| formula | symmetry | case | method | remark | work function Φ [eV] |
|---|---|---|---|---|---|
| Ni-Cu-Al compound Ni4CuAl3 | P4/mmm | (1 1 0) face, thickness t = 8.1 Å | DFT (LDA) | - | 4.86 |
| yttrium palladium sulfide (Y7Pd2S2) | Imm2 | (0 1 0) face, thickness t = 14.9 Å | hybrid DFT (HSE06) | - | 3.61 |
| Ti3Fe2Pd | P4/mmm | (110) surface, 4.1 Å film | r2SCAN+rVV10 | - | 4.30 |
| rhombohedral Po(11-20) | - | thickness t = 11.9 Å | DFT (LDA) | doubtful | 4.65 |
| Ca5ZnIn4 | P4/mmm | (110) surface, 8.0 Å film | hybrid DFT (HSE06) | doubtful: the cells may differ in a second way, such as a distortion that only some of them made, so their differences needn't come from the stated change | 3.46 |
| W-Ag compound W5Ag2 | C2/m | (1 0 0) face, thickness t = 9.2 Å | hybrid DFT (HSE06) | - | 4.37 |
| Y-Ni-Cu compound YNiCu | - | slab model of the (110) surface, around 9 Å in thickness, indices relative to the ordered structure's axes, outermost Cu exchanged for Ag | hybrid DFT (HSE06) | - | 3.48 |
| Sr-Sn compound Sr5Sn2 | - | slab model of the (001) surface, approximately 8 Å thick, with In on the outermost Sn sites | DFT-PBEsol | - | 2.95 |
| Sc-Pt-Zn compound ScPt2Zn | I-4m2 | (1 0 0) face, thickness t = 7.6 Å | DFT-PBEsol | - | 4.28 |
| scandium antimonide (Sc2Sb) | P4/nmm | (1 0 1) face, thickness t = 11.0 Å | r2SCAN+SOC | - | 2.77 |
| Mg-Ni-In compound MgNi2In | P6_3/mmc | (10-10) face, thickness t = 11.1 Å | DFT (r2SCAN) | - | 4.48 |
| Mg-Hf-Ni compound MgHf2Ni2 | - | slab model of the (100) surface, around 7 Å in thickness, indices relative to the ordered structure's axes | HISS | - | 4.07 |